Calculated properties

vacancy-compensated Zr-doped AlN in the layered hexagonal phase, kept flat, with 6.25% Zr and 2.08% vacancies per cation site, +1% biaxial strain relative to the wurtzite phase's (0001) plane, one Al44Zr3N48 SQS cell by HSE06 on r2SCAN+rVV10 geometries (remark: not checked against measurements) → E_VBM − E_VBM(wurtzite film), aligned at the anions 0.24 eV, conduction-band minimum (CBM) position vs. that of the WZ film, with energies lined up at the anions 0.14 eV
(111)-oriented germanium in which every top surface atom carries one H atom, etch step (*Ge)GeI3 + H(g) → *Ge• + GeHI3(g) (H• breaking the last Ge-Ge back bond), simulation box with 1.25 nm² in-plane area by HSE06-D3(BJ)//r2SCAN+rVV10 (remark: not checked against measurements; other bonds change too) → reaction energy from separated reactants to separated products -0.11 eV, E(adsorbed products) − E(separated reactants) -0.90 eV, desorption energy of the gas-phase product 0.79 eV